DFT results

rev-vdW-DF2 run on H adsorbed as a single atom on IrAl(110) with Al/Ir termination and 15.6 Al per nm² preadsorbed, 1.02 nm² cell finished: nearest surface Al distance from adsorbate H = 1.68 Å